Task: estimate the DFT-HSE06 result for monoclinic Ge₂CSn₃Si₂ (space group Cm).
Answer: hole conductivity effective mass (directional harmonic mean) 0.117 m_0

Task: estimate the DFT-r2SCAN result for tetragonal Ac₄Cu₄O₄SeS₃ (space group I4mm).
Answer: hole conductivity effective mass (directional harmonic mean) 0.804 m_0 and alloy formation enthalpy from the P4/nmm parent compounds AcCuOS and AcCuOSe -0.332 meV atom⁻¹

Task: estimate the r2SCAN+D3(BJ) result for a sheet of GaAlSeS (space group P3m1) (2 layers).
Answer: hole conductivity effective mass (directional harmonic mean) 4.076 m_0

Task: estimate the mBEEF result for Sc2Ga3AlN6 (space group C2/m) (remark: doubtful).
Answer: hole conductivity effective mass (directional harmonic mean) 1.050 m_0

Task: estimate the DFT-r2SCAN result for tetragonal calcium aluminum telluride CaAl₂Te₄ (space group I422).
Answer: hole conductivity effective mass (directional harmonic mean) 0.511 m_0

Task: estimate the DFT (LDA) result for monoclinic cadmium mercury zinc sulfide CdHgZn₃S₅ (space group Pm).
Answer: hole conductivity effective mass (directional harmonic mean) 0.346 m_0

Task: estimate the DFT-HSE06 result for Li6SnSi2F18 (space group P3) (remark: doubtful).
Answer: hole conductivity effective mass (directional harmonic mean) 6.869 m_0

Q: What does r2SCAN+D4 give for Cd3HgS2Se2 (space group R3m)?
A: The hole conductivity effective mass (directional harmonic mean) is 0.204 m_0.

Task: estimate the DFT-r2SCAN result for orthorhombic barium strontium oxide Ba₂Sr₂O₃ (space group Cmm2).
Answer: hole conductivity effective mass (directional harmonic mean) 0.935 m_0, Voigt–Reuss–Hill shear modulus 11.78 GPa, Young's modulus (Voigt–Reuss–Hill average) 32.10 GPa, alloy formation enthalpy from the P4̄3m parent compounds Ba₄O₃ and Sr₄O₃ 9.776 meV atom⁻¹, Poisson's ratio (Hill) 0.362 and longitudinal wave velocity of the polycrystalline aggregate 3.668 km s⁻¹

Task: estimate the r2SCAN+D3(BJ) result for a 2D sheet of orthorhombic lithium zinc chloride LiZnCl₃ (space group Cmc2₁) (1-layer slab) (remark: doubtful).
Answer: hole conductivity effective mass (directional harmonic mean) 1.233 m_0

Task: estimate the rVV10 result for a sheet of ScOBr (space group Pmmn) (3 layers).
Answer: hole conductivity effective mass (directional harmonic mean) 1.130 m_0

Task: estimate the HLE17 result for Ca2WSeO8 (space group P2/c).
Answer: hole conductivity effective mass (directional harmonic mean) 3.229 m_0